{"formula": "R8 germanium", "xc": "PW91", "electronic DOS in a window of about ±0.2 eV centered on the Fermi energy [states/eV per atom]": 0.146}
{"formula": "TiHfCN", "sg": "R3m", "xc": "DFT-LDA", "electronic DOS in a window of about ±0.2 eV centered on the Fermi energy [states/eV per atom]": 0.300, "average vF [10⁵ m/s]": 6.620}
{"formula": "Ni6BSi2", "sg": "P-62m", "case": "+0.8% [0001] uniaxial strain", "xc": "GGA-PBEsol", "electronic DOS in a window of about ±0.2 eV centered on the Fermi energy [states/eV per atom]": 0.433, "E_strained − E_unstrained [meV atom⁻¹]": 0.142, "axial stress under uniaxial loading (tensile positive) [GPa]": 0.665}
{"formula": "diplatinum silicide", "sg": "P6_3/mmc", "case": "pressure: 16 GPa", "xc": "GGA-PBEsol", "electronic DOS in a window of about ±0.2 eV centered on the Fermi energy [states/eV per atom]": 0.480}
{"formula": "CoNiSi4", "sg": "R-3m", "xc": "DFT-LDA", "electronic DOS in a window of about ±0.2 eV centered on the Fermi energy [states/eV per atom]": 0.181}
{"formula": "FeRhPtAl", "sg": "Pmmm", "case": "+1% [010] uniaxial strain", "xc": "GGA-PBEsol", "electronic DOS in a window of about ±0.2 eV centered on the Fermi energy [states/eV per atom]": 0.816, "average vF [10⁵ m/s]": 2.831, "spin polarization near the Fermi level [%]": -72.40, "maximum atom-resolved spin moment [Bohr magnetons]": 2.994, "E_strained − E_unstrained [meV atom⁻¹]": 0.655, "axial stress under uniaxial loading (tensile positive) [GPa]": 1.721}
{"formula": "MoC", "sg": "P63/mmc", "case": "on the lattice of MoN", "xc": "vdW-DF2", "electronic DOS in a window of about ±0.2 eV centered on the Fermi energy [states/eV per atom]": 0.342}
{"formula": "GeS", "sg": "F-43m", "case": "at 2 GPa", "xc": "GGA-PBE", "electronic DOS in a window of about ±0.2 eV centered on the Fermi energy [states/eV per atom]": 0.224, "average vF [10⁵ m/s]": 3.955}
{"formula": "GeZrSnS6", "sg": "P3m1", "case": "cell parameters taken from HfZrSnS6", "xc": "GGA-PBE", "electronic DOS in a window of about ±0.2 eV centered on the Fermi energy [states/eV per atom]": 0.554}
{"formula": "Hf2Cr3N5", "sg": "I4/mmm", "xc": "GGA-PBE", "remark": "not the ground state", "electronic DOS in a window of about ±0.2 eV centered on the Fermi energy [states/eV per atom]": 0.470, "spin polarization near the Fermi level [%]": 33.09, "maximum atom-resolved spin moment [Bohr magnetons]": 2.551}
{"formula": "layered perovskite distrontium ruthenate", "case": "+3% (100) biaxial strain, out-of-plane dimension fixed", "xc": "GGA-PBE", "electronic DOS in a window of about ±0.2 eV centered on the Fermi energy [states/eV per atom]": 0.502, "spin polarization near the Fermi level [%]": 13.59, "half-trace of the in-plane stress tensor (compression negative) [GPa]": 7.270}
{"formula": "HfSnSe3Te", "sg": "Cm", "case": "+3% biaxial strain in the (100) plane", "xc": "PBE+D3(BJ)", "electronic DOS in a window of about ±0.2 eV centered on the Fermi energy [states/eV per atom]": 0.422, "half-trace of the in-plane stress tensor (compression negative) [GPa]": 2.370}
{"formula": "211 MAX phase Zr2CAl", "xc": "GGA-PBE", "electronic DOS in a window of about ±0.2 eV centered on the Fermi energy [states/eV per atom]": 0.327}
{"formula": "Ta3Al", "sg": "Pm-3n", "xc": "GGA-PBEsol", "electronic DOS in a window of about ±0.2 eV centered on the Fermi energy [states/eV per atom]": 1.320}
{"formula": "YNbSe2Te2", "sg": "P-6m2", "case": "cell parameters taken from InNbSe2Te2", "xc": "LDA+SOC", "electronic DOS in a window of about ±0.2 eV centered on the Fermi energy [states/eV per atom]": 1.110}
{"formula": "YLi2B2C", "sg": "I4/mmm", "case": "on the lattice of YNi2B2C", "xc": "AM05", "electronic DOS in a window of about ±0.2 eV centered on the Fermi energy [states/eV per atom]": 0.295}